crystal	space group	theory	result
Ni<sub>4</sub>In<sub>2</sub>SnBi<sub>5</sub>	P-42m	PET-OMat-S (machine-learned potential)	polycrystalline transverse sound velocity 1.289 km s⁻¹; Debye temperature from elastic constants 152.4 K
Hf<sub>3</sub>Sc<sub>3</sub>Ru<sub>4</sub>Ga<sub>2</sub>	I4/mmm	DFT (r2SCAN)	polycrystalline transverse sound velocity 2.884 km s⁻¹; Debye temperature from elastic constants 370.2 K
Fe6MnCo2	R-3	MEAM (force field)	polycrystalline transverse sound velocity 3.102 km s⁻¹; Debye temperature from elastic constants 455.9 K
In<sub>2</sub>Ga<sub>6</sub>AsPBi<sub>6</sub>	Imm2	PET-OMat-S (machine-learned potential)	polycrystalline transverse sound velocity 1.727 km s⁻¹; Debye temperature from elastic constants 180.2 K
GaAl<sub>4</sub>As<sub>4</sub>Sb	I-4m2	DFT-PBEsol	polycrystalline transverse sound velocity 2.995 km s⁻¹; Debye temperature from elastic constants 343.5 K
Ca<sub>4</sub>GeTe<sub>3</sub>Se<sub>2</sub>	P1	PET-OMAD-S (machine-learned potential)	polycrystalline transverse sound velocity 2.411 km s⁻¹; Debye temperature from elastic constants 260.9 K
CaMg<sub>2</sub>ZnN	P4/mmm	hybrid DFT (HSE06)	polycrystalline transverse sound velocity 3.641 km s⁻¹; Debye temperature from elastic constants 457.2 K
Ag2SiO3	Pmmn	DFT-PBEsol	polycrystalline transverse sound velocity 2.171 km s⁻¹; Debye temperature from elastic constants 313.7 K
Sc<sub>8</sub>Ag<sub>4</sub>LiMg<sub>2</sub>Cu	Imm2	PET-OMat-S (machine-learned potential)	polycrystalline transverse sound velocity 2.330 km s⁻¹; Debye temperature from elastic constants 283.8 K
Ti<sub>3</sub>NiAgAl	I4/mmm	EAM (force field)	polycrystalline transverse sound velocity 2.346 km s⁻¹; Debye temperature from elastic constants 308.2 K
Fe6CrMo2Mn3	Immm	PET-OMat-S (machine-learned potential)	polycrystalline transverse sound velocity 2.947 km s⁻¹; Debye temperature from elastic constants 428.2 K
Cu<sub>4</sub>Zn<sub>2</sub>SiGeSe<sub>8</sub>	Amm2	PET-OMAD-S+D3(BJ) (machine-learned potential)	polycrystalline transverse sound velocity 2.185 km s⁻¹; Debye temperature from elastic constants 267.6 K
Li<sub>6</sub>TaNb<sub>4</sub>VCo<sub>6</sub>Al<sub>6</sub>	P1	PET-OMat-S (machine-learned potential)	polycrystalline transverse sound velocity 3.272 km s⁻¹; Debye temperature from elastic constants 456.6 K
Zn2SnGeAsSb3	P1	PET-OMat-S (machine-learned potential)	polycrystalline transverse sound velocity 2.111 km s⁻¹; Debye temperature from elastic constants 226.3 K
MoWRu<sub>4</sub>Ni<sub>4</sub>	Amm2	MACE-MPA-0 (machine-learned potential)	polycrystalline transverse sound velocity 2.918 km s⁻¹; Debye temperature from elastic constants 411.5 K
TaW<sub>5</sub>Au<sub>2</sub>	P-4m2	EAM (force field)	polycrystalline transverse sound velocity 2.508 km s⁻¹; Debye temperature from elastic constants 323.9 K
La<sub>4</sub>RuCuAu<sub>2</sub>	Pmm2	DFT (r2SCAN)	polycrystalline transverse sound velocity 1.416 km s⁻¹; Debye temperature from elastic constants 160.1 K
Be<sub>4</sub>Si<sub>4</sub>SbNAs<sub>6</sub>	P1	PET-OMat-S (machine-learned potential)	polycrystalline transverse sound velocity 3.587 km s⁻¹; Debye temperature from elastic constants 448.3 K
Ba<sub>2</sub>Ag<sub>3</sub>HgGa<sub>6</sub>	P-6m2	DFT (r2SCAN)	polycrystalline transverse sound velocity 1.837 km s⁻¹; Debye temperature from elastic constants 218.2 K
Hf<sub>2</sub>Nb<sub>7</sub>C<sub>6</sub>	P1	PET-OMAD-S (machine-learned potential)	polycrystalline transverse sound velocity 3.218 km s⁻¹; Debye temperature from elastic constants 454.0 K
Co<sub>3</sub>NiCu<sub>4</sub>	Fmm2	PET-OMat-S (machine-learned potential)	polycrystalline transverse sound velocity 2.496 km s⁻¹; Debye temperature from elastic constants 371.6 K
La<sub>3</sub>ScO<sub>6</sub>	R3	DFT-PBEsol	polycrystalline transverse sound velocity 2.768 km s⁻¹; Debye temperature from elastic constants 371.5 K; directionally averaged hole effective mass (harmonic mean) 1.720 m_e
Y<sub>2</sub>Ag<sub>2</sub>Mg<sub>2</sub>Ga	Cm	PET-MAD-S 1.6 (machine-learned potential)	polycrystalline transverse sound velocity 2.167 km s⁻¹; Debye temperature from elastic constants 257.8 K
Nb<sub>10</sub>PtAu	P-1	SevenNet-0 (machine-learned potential)	polycrystalline transverse sound velocity 1.157 km s⁻¹; Debye temperature from elastic constants 149.8 K
MgCd5Hg2Se8	Cm	PET-OMAD-S (machine-learned potential)	polycrystalline transverse sound velocity 1.514 km s⁻¹; Debye temperature from elastic constants 167.3 K
Cs<sub>2</sub>KNa<sub>3</sub>I<sub>6</sub>	Cm	MACE-MPA-0 (machine-learned potential)	polycrystalline transverse sound velocity 1.228 km s⁻¹; Debye temperature from elastic constants 115.6 K
Sn2SbTeSe3	C2	SevenNet-0 (machine-learned potential)	polycrystalline transverse sound velocity 1.194 km s⁻¹; Debye temperature from elastic constants 127.1 K
Ag<sub>6</sub>Ni<sub>2</sub>RhAu<sub>3</sub>	Cmmm	PET-OMat-S (machine-learned potential)	polycrystalline transverse sound velocity 1.623 km s⁻¹; Debye temperature from elastic constants 214.8 K
Sr<sub>4</sub>Pd<sub>3</sub>AuZn<sub>4</sub>	Pm	DFT (r2SCAN)	polycrystalline transverse sound velocity 1.807 km s⁻¹; Debye temperature from elastic constants 213.3 K
SrCaSeS<sub>3</sub>	Aem2	DFT (r2SCAN)	polycrystalline transverse sound velocity 3.004 km s⁻¹; Debye temperature from elastic constants 347.0 K
Pb<sub>4</sub>Sn<sub>2</sub>Mg<sub>2</sub>Te<sub>7</sub>S	P1	PET-OMAD-S (machine-learned potential)	polycrystalline transverse sound velocity 1.628 km s⁻¹; Debye temperature from elastic constants 174.1 K
Ba3RaTe4	Pm-3m	DFT (r2SCAN)	polycrystalline transverse sound velocity 1.817 km s⁻¹; Debye temperature from elastic constants 168.9 K